1. Pt3Se4 (space group I41/amd), platinum-site copper (CuPt) (6-fold site), sublattice concentration 1/12: PET-OMat-S (machine-learned potential) energy of substitution 0.69 eV
2. Cu2In2S3Te (space group C2), copper-site silver (AgCu), sublattice concentration 1/8: MACE-MPA-0 (machine-learned potential) energy of substitution 0.19 eV
3. LaMnAl11 (space group P-1), aluminum-site zinc (ZnAl) (next to 10 Al), sublattice concentration 1/22: LDA (remark: doubtful: it includes the strain energy of another functional's geometry) energy of substitution -0.14 eV
4. Mg2Si (space group Fm-3m), Ga substituting for Mg, 1 in 16: GGA-PBEsol (remark: doubtful) energy of substitution 0.59 eV
5. WC-type ruthenium monoboride, ruthenium-site antimony (SbRu), sublattice concentration 1/18: r²SCAN energy of substitution 5.08 eV
6. chalcopyrite cadmium silicon diarsenide, silicon-site palladium (PdSi), sublattice concentration 1/8: r²SCAN energy of substitution 1.61 eV
7. K3HfTa2O9 (space group P-3m1), tantalum-site ruthenium (RuTa), sublattice concentration 1/6: r2SCAN+D3(BJ)-ATM+SOC (remark: doubtful: it includes the strain energy of another functional's geometry) energy of substitution 6.49 eV
8. TaFeRhZn (space group F-43m), tantalum-site tin (SnTa), sublattice concentration 1/8: PET-MAD-S 1.6 (machine-learned potential) energy of substitution 1.24 eV
9. In3GaAl2Sb6 (space group P2), aluminum-site zinc (ZnAl), sublattice concentration 1/4: r²SCAN energy of substitution 0.56 eV
10. HfNi4Si2 (space group P42/mnm), silicon-site tin (SnSi), sublattice concentration 1/8: r²SCAN energy of substitution 2.09 eV
11. Sc2Se3 (scandium sesquiselenide) (space group C2/c), scandium-site yttrium (YSc) (site 1 of 2), sublattice concentration 1/12: SevenNet-l3i5 (machine-learned potential) energy of substitution -0.38 eV
12. ilmenite-type nickel titanium oxide, titanium-site rhodium (RhTi), sublattice concentration 1/8: r²SCAN (remark: not the ground state) energy of substitution 7.68 eV